DFT results

H2Mg2SiO5 (Imm2) (biaxially strained by +2% in the (001) plane) was studied in r²SCAN, where its calculated band gap equals 5.01 eV.
Within PET-MAD-S 1.6 (machine-learned potential), ScRuB (P-62m) is found to have an elastic constant C44 of 115.1 GPa, a Poisson's ratio (Hill average) of 0.273, a longitudinal speed of sound in a polycrystal of 6.787 km/s, a transverse speed of sound in a polycrystal of 3.793 km/s and an elastic Debye temperature of 534.9 K.
Pb2ZrSnO6 (Pmm2) was studied in GGA-PBE, where its density equals 8.190 g/cm³, its mean distance to the nearest neighbour equals 2.145 Å, its lattice constant a equals 4.157 Å, its lattice constant b equals 8.264 Å, its lattice constant c equals 4.252 Å and its mean distance from the Zr site to its 5 nearest neighbours equals 2.080 Å.
Ag4OI2 (I4/mmm) was studied in GGA-PBE, where its calculated band gap equals 0.00 eV.
Er2V2O7 (Fd-3m) was studied in PBE+U, where its volume equals 11.6 Å³/atom.
otavite (CdCO3) (R-3c) (biaxially strained by +4.5% in the (0001) plane) was studied in RPBE, where its hole mass (harmonic mean over directions) equals 2.101 m_e, its energy relative to the unstrained cell equals 21.14 meV/atom and its mean in-plane stress, positive in tension equals 5.884 GPa.
Within PET-OMat-S+D3(BJ) (machine-learned potential), Mg2CdO3 (Immm) (biaxially strained by -1.5% in the (001) plane) is found to have an energy relative to the unstrained cell of 4.635 meV/atom and a mean in-plane stress, positive in tension of -4.672 GPa.
ZrNb4N5 (I4/mmm) was studied in PET-OMat-S (machine-learned potential) (remark: without LO-TO splitting), where its highest zone-center phonon frequency equals 568 cm-1.
Pt7PdGeSi7 (Pm) (+3% biaxial strain in the (001) plane) was studied in GGA-PBEsol, where its longest distance from Si to its first shell of neighbours equals 2.993 Å and its strain normal to the (001) plane equals -2.906 %.
Within GGA-PBE, MgZn2O3 (C2/m) (remark: doubtful) is found to have a hole mass (harmonic mean over directions) of 1.264 m_e.
spinel CdCr2Se4 (Fd-3m) was studied in GGA-PBEsol, where its largest spin moment on one atom equals 2.818 μB.
Within MACE-MPA-0 (machine-learned potential), ordered Si0.25Ge0.75 (P3m1) (biaxially strained by -0.75% in the (0001) plane) is found to have a volume of 22.4 Å³/atom.
A sheet of Bi2S3 (-2% biaxial strain in its plane) was studied in PBEsol+D3(BJ), where its ionization energy equals 5.63 eV.
Within GGA-PBEsol, AuAg2Sb2 (Aea2) is found to have a volume of 22.0 Å³/atom.
Within MACE-MPA-0 (machine-learned potential), Ga2AlP2As (I-4m2) is found to have an elastic constant C44 of 54.38 GPa.
LiCrF5 (P21/c) was studied in PBE+U, where its volume equals 14.1 Å³/atom.